[B3LYP] K3Cu3Sb2 (R-3m): theoretical energy band gap = 2.36 eV
[GW (G0W0@r²SCAN)] ZnGeO3 (#148), on the lattice of ZnHfO3: theoretical energy band gap = 2.63 eV
[HSE03] Rh2In3 (#164), at 16 GPa: theoretical energy band gap = 0.00 eV
[HSE06] ZrHfPt (#129): theoretical energy band gap = 0.00 eV
[LAK] Ca4Mg2Sb3As (#8): theoretical energy band gap = 1.30 eV
[HSE06] NbWSbP (#44), on the lattice of NbWAsP: theoretical energy band gap = 0.00 eV
[r2SCAN] BaAgAsSe3 (P21/m): theoretical energy band gap = 0.26 eV
[HSE06] Ga3AlPAs3 (#25), +3% biaxial strain in the (001) plane: theoretical energy band gap = 1.46 eV
[WC] antifluorite Sr2Si: theoretical energy band gap = 0.29 eV
[HSE12] Nb3Ti2Mo4 (#164), on the lattice of Nb3W2Mo4: theoretical energy band gap = 0.00 eV
[TM] BaNi2Cd (#166): theoretical energy band gap = 0.00 eV
[HSE06] HgCd2SSe2 (#156): theoretical energy band gap = 0.00 eV
[HSE06] WAs2 (#12): theoretical energy band gap = 0.00 eV
[HSE06] zinc-blende CdSe, +1.5% biaxial strain in the (111) plane: theoretical energy band gap = 1.39 eV; vs experiment: unstrained CdSe (zincblende, F-43m): band gap 1.7 eV (300 K)
[HSE06] MnInNO (Pmc21) (remark: not the ground state): theoretical energy band gap = 0.00 eV
[GFN1-xTB (tight binding)] WMo3SSe7 (#156), at 6 GPa: theoretical energy band gap = 0.61 eV
[PBEsol] NaLiAg2HfS4 (#111), +1% biaxial strain in the (001) plane: theoretical energy band gap = 1.72 eV
[PBEsol+DMFT] PtNi5 (#65): theoretical energy band gap = 0.00 eV
[LDA] ZrInSb2 (#38): theoretical energy band gap = 0.00 eV
[r2SCAN] rock-salt GaN, -1% biaxial strain in the (111) plane: theoretical energy band gap = 1.23 eV; vs experiment: unstrained GaN (hexagonal, P63mc): band gap 3.45 eV
[GW (G0W0@HSE06)] AlVO4 (F-43m): theoretical energy band gap = 7.04 eV
[DD-RSH-CAM] YLuO3 (R32): theoretical energy band gap = 7.44 eV
[HISS] LiY2AuO2Te2 (#115), +2.4% uniaxial strain along [100], other dimensions held: theoretical energy band gap = 1.63 eV
[optB88-vdW] ZnSiN2 (#160), +6.75% shear strain between [1-100] and [0001]: theoretical energy band gap = 0.70 eV
[mBEEF] Nb6RhAu (#200): theoretical energy band gap = 0.00 eV
[r²SCAN+rVV10] CaNi3B (#99): theoretical energy band gap = 0.00 eV
[evGW@r²SCAN] Zn2GeSeS3 (#8): theoretical energy band gap = 4.08 eV
[GW (G0W0@HSE06)] Li2TlAsI6 (#148): theoretical energy band gap = 3.15 eV
[PBEsol0] Cs3RbAu2AsP (Pm), on the lattice of Cs3KAu2AsP: theoretical energy band gap = 1.97 eV
[HSE06] Nb2AsP (#26): theoretical energy band gap = 0.00 eV
[HSE06] CsRbZn2Sb2 (#164): theoretical energy band gap = 1.17 eV
[PBEsol0] antiperovskite Mg3NAs (Pm-3m): theoretical energy band gap = 3.00 eV